DFT results

* K2AgVS4 [Fddd], (001) surface: DFT-r2SCAN surface energy γ 0.1 J m⁻²
* PtSe [P42/mmc], (102) surface: r2SCAN+rVV10 (remark: may be polar) surface energy γ 1.0 J m⁻²